We ran r²SCAN on Ca2YCu9 in R-3m and found that its EFG V_zz (Ca) is -0.69 ×10²¹ V/m², its η_Q(Ca) is 0.00, its Ca quadrupolar coupling magnitude is 0.680 MHz, its highest Ca NQR frequency is 0.146 MHz, its EFG V_zz (Y) is 7.53 ×10²¹ V/m² and its η_Q(Y) is 0.00.